DFT results

According to r²SCAN, CaCu2SiS2Se2 (Fmm2) (remark: without LO-TO splitting) has a top zone-centre optical mode of 502 cm^-1.
According to r²SCAN, Rb4LiH5 (R-3m) (remark: without LO-TO splitting) has a top zone-centre optical mode of 819 cm^-1.
At the PBEsol level, Zr₂AgAl (P4/mmm, #123) ([110] axis strained by +1.5%, remaining dimensions unchanged) (remark: without LO-TO splitting) shows a top zone-centre optical mode of 295 cm^-1.
According to AM05, alpha-SnS (+3% biaxial strain parallel to (001)) (remark: without LO-TO splitting) has a top zone-centre optical mode of 279 cm^-1.